{"compound": "tetragonal Mg3Zn2O5", "space_group": "I4/mmm, no. 139", "system": "Cu substituting for Mg (Cu_Mg)", "method": "the study of a defect (r2SCAN, against HSE06's band edges)", "E_f(defect) at EF = (EV + EC)/2 for the most favorable chemical potentials [eV]": 0.70}
{"compound": "trigonal K2B3C3", "space_group": "P321, no. 150", "method": "r2SCAN+rVV10", "theoretical energy gap [eV]": 0.00}